Simulation summary

At the DFT-LDA level, AlGa$_{3}$O$_{6}$ in Cm, #8 shows a formation energy from the elements of -2.4 eV/atom.

At the rSCAN level, a neutral H$_{\mathrm{i}}$ center in H$_{2}$MnO$_{2}$ in C2/m, #12 (30-atom supercell) (remark: doubtful) shows a M$_{tot}$ per cell of 0.044 μB and a maximum atom-resolved spin moment of 4.552 μB.

At the SevenNet-l3i5 (machine-learned potential) level, epsilon-Ti$_{2}$N (1 0 0) (5.0 Å thin film) shows a specific surface energy of 1.9 J/m^2.

According to DFT-LDA, a (010) film of CaF2 (about 8 Å thick, with Cl for the outermost F) has a theoretical smallest direct gap of 3.121 eV.

According to PBE+rVV10L, a neutral V$_{\mathrm{Al}}$ center (site 1 of 3) in InAl$_{3}$O$_{6}$ in R3, #146 (40-atom supercell) has a M$_{tot}$ per cell of 3 μB and a maximum atom-resolved spin moment of 0.336 μB.

At the DFT (PBEsol) level, a Cr$_{\mathrm{V}}$ center in VZn$_{3}$ in Pm$\bar{3}$m, #221 (1-in-8 replacement) shows a density of states N(E) averaged over approximately E$_{F}$ ± 0.4 eV of 0.488 states/eV per atom, a spin polarization near the Fermi level of 1.74 % and a M$_{tot}$ per cell of 0.130 μB.

At the DFT-LDA level, Hf$_{2}$CN (10$\bar{1}$0) in R$\bar{3}$m, #166 (4.6 Å thin film) shows a specific surface energy of 3.9 J/m^2.

According to PBE+D3(BJ), a sheet of GaS in R-3m (1 layer) has an E$_{vac}$ − E$_{VBM}$ of 6.2 eV. Measurements on GaS (P63/mmc) find an ionisation energy of 6.5 eV.

At the r2SCAN meta-GGA level, LaRu$_{3}$B$_{2}$ in P6/mmm, #191 shows a density of states N(E) averaged over approximately E$_{F}$ ± 0.4 eV of 0.676 states/eV per atom.

According to AM05, Ga$_{2}$AlInO$_{6}$ in R3, #146 (remark: doubtful: it includes the strain energy of another functional's geometry) has a mixing enthalpy with respect to R32 GaAlO$_{3}$ and R32 GaInO$_{3}$ of 4.509 meV atom⁻¹.

According to DFT (PBEsol), BaSrTe$_{2}$ in P4/mmm, #123 has a mass per unit volume of 5.083 g/cm^3, an average nearest-neighbor distance of 3.397 Å, an average bond length from Ba to its 6 closest atoms of 3.397 Å and an average bond length from Sr to its 6 closest atoms of 3.397 Å.

According to GFN1-xTB (tight binding), NaLiAg$_{8}$Cl$_{10}$ in P$\bar{1}$, #2 (remark: doubtful: it relaxed to a cell whose proportions differ from the given one's by over 8%) has an average electron effective mass of 1.85 m_e.